Computed values

transition state of the gas-phase abstraction Ru(cymene)(chd) + OH → Ru(cyclo[CH2CHCHCHCHCH])(cymene) + H2O, doublet path; chd: 1,3-cyclohexadiene, cymene: p-cymene by ωB97X-D3(BJ) → magnitude of the imaginary vibrational frequency 109 1/cm, sum of Hirshfeld atomic charges Σq over the fragment from reactant 1 0.03 e, fragment spin population of reactant 1 0.15